Simulation summary

According to r2SCAN, orthorhombic ordered Hf0.5Ti1.5Pt3 in #38 has an atomic volume of 16.2 A^3/atom.
At the PBEsol level, trigonal GaB2P2Sb in #156 shows an atomic volume of 16.5 A^3/atom.
At the PET-OMat-S (machine-learned potential) level, orthorhombic Co6Al5Ge in #65 shows an atomic volume of 11.7 A^3/atom.
According to PET-OMat-S (machine-learned potential), trigonal Nb2C in #164 has an atomic volume of 14.3 A^3/atom.